r2SCAN-D4/SMD//B3LYP-D4 gives the aqueous cleavage of the Zn-O bond of Zn(OH)(H2O)2-OSn(OH)3 (a cluster model of an oxide of In, Ga, Zn or Sn, such as IGZO or ITO) by oxalic acid (extra explicit waters: 3, etchant: 1 M, path: new group binds to the metal first) (remark: this method missed its lab check; the vibrations don't confirm a saddle; includes the metal's uptake of water; the metal may hold too few waters; forms with a further bridge, which can be much lower, were left out) a Gibbs energy of the second transition state relative to the separated reactants (Zn-O forms, 25 °C) of -103.1 kJ/mol. ωB97M-V/SMD//B3LYP-D4 gives the aqueous cleavage of the Si-Si bond of Si(OH)-Si at a corner of a ten-atom cage cut from silicon and capped with H, as on a (111) face (a cluster model of silicon) by F⁻ (3 further explicit waters, etchant at 1 mol/L, associative path) (remark: this method missed its lab check; no saddle was found, so a constrained structure stands in for it) a Gibbs energy of the second transition state relative to the separated reactants (Si-Si breaks, 25 °C) of 53.9 kJ/mol.